crystal, case, method, remark, Fermi level above the 4H-SiC VBM at which charge states +2 and +1 have equal formation energy [eV], Fermi level above the 4H-SiC VBM at which charge states -1 and -2 have equal formation energy [eV]
interstitial C near the interface of SiO2 on 4H-SiC(1-100), "2.4 Å into the 4H-SiC from interface 1, bonded to 1 C + 2 Si at charge +2, bonded to 1 C + 3 Si at charge -2", HISS, one site in one model; its depth differs with its charge; the same calculation in HSE06 missed its lab check, 1.00, 3.37